compound  case  theory  remark  Mn interstitial(cy) energy relative to the Mn ground-state configuration there [eV]
Mn diffusion along the coincidence interface of Cu(111) with N-terminated wurtzite AlN(000-1)  13:9 coincidence cell, rotation angle 13.9°, AlN strained by -2.2% and -2.2%  PBEsol  the same calculation in r2SCAN missed its lab check; an idealized interface; may depend on the cell's width; the cell's two interfaces act on each other across the thin layer  0.15